Computed values

Formula, Case, Method, Remark, Result
surface reaction HI* + O* → OH* + I* on the Ru(0001) surface, -, r2SCAN+rVV10//rev-vdW-DF2, the same calculation in rev-vdW-DF2 missed its lab check, activation energy Ea (reference: reactants adsorbed separately) 0.02 eV
reaction CH3OH* + F* → CH3O* + HF* on Mo(110) precovered with 7.1 F per nm², 1.12 nm² cell, rev-vdW-DF2, "this method missed its lab check on clean surfaces' barriers; the layer rearranges into a higher form than its reference, and a lower one may exist", "activation energy Ea (reference: reactants adsorbed separately) 0.49 eV; ΔEa,app (covered − clean), with gas-phase reference states 0.27 eV"
CH2CNCH + O → CH2CNC + OH reaction with all species adsorbed on Ir(111), -, rev-vdW-DF2, this method missed its lab check, activation energy Ea (reference: reactants adsorbed separately) 1.44 eV
reaction Rh(MeCp)* + H* → Rh* + MeCpH* on Rh(211), MeCpH: 1-methylcyclopentadiene, r2SCAN+rVV10//rev-vdW-DF2, "the same calculation in rev-vdW-DF2 missed its lab check; the saddle is only one stage's, and another may be higher; the barrier may be too low, as DFT didn't follow the whole path; DFT didn't follow the whole path; the slab's lower magnetic state isn't used", activation energy Ea (reference: reactants adsorbed separately) 1.55 eV